Al2SeSBr2 (No. 6) by HSE06+D3 -> mean nearest-neighbor distance dNN(Br) 2.229 angstrom